Simulation summary

According to HISS, Rh substituting for Ru in layered perovskite Sr2RuO4 (I4/mmm) (1 in 5) has a DOS within ~0.4 eV of E_F of 0.082 states/eV per atom, a spin polarization near the Fermi level of -99.94 %, a total magnetic moment per cell of 9 Bohr magnetons and a maximum site-projected spin moment of 1.414 Bohr magnetons. According to DFT (LDA), HfPd₉Zn₂ (P4/mmm) has a DOS within ~0.4 eV of E_F of 0.817 states/eV per atom. At the hybrid DFT (HSE06) level, NbW₂Mo (Immm) shows a DOS within ~0.4 eV of E_F of 0.364 states/eV per atom. At the DFT (LDA) level, As substituting for Pd in A15 V3Pd (Pm-3n) (25% As) shows a DOS within ~0.4 eV of E_F of 1.067 states/eV per atom.